Calculated properties

When a K_Cs center (10-fold site) in CsPH [P1, triclinic] (1 in 12) is calculated with HSE06, the energy of substitution is 0.19 eV. When a N_O center (site 1 of 4) in InMoO4 [P2_1/c, monoclinic] (1 in 32) is calculated with HSE06, the lattice parameter a is 7.526 angstrom, the unit-cell parameter b is 5.211 angstrom, the c-axis length is 7.473 angstrom, the ⟨d⟩ from the doped site to its 3 NNs is 2.036 angstrom and the atomic volume change ΔΩ/Ω0 is 0.362 %. When a neutral H_i center in BiFeO4 [Cmmm, orthorhombic] (24-atom cell) is calculated with PBEsol, the N(E) within ~0.4 eV of EF is 0.429 states/eV per atom, the spin polarization ratio near the Fermi energy is -38.49 %, the net magnetic moment of the simulation cell (spin only) is 10.04 Bohr magnetons and the largest atomic spin magnetic moment is 2.154 Bohr magnetons. When the (110) surface plane of Zn4RhZr5 [P4/mmm, tetragonal] (4.7 Å film) is calculated with HSE06 (remark: doubtful: it includes the strain energy of another functional's geometry), the surface energy per unit area is 1.82 J m⁻².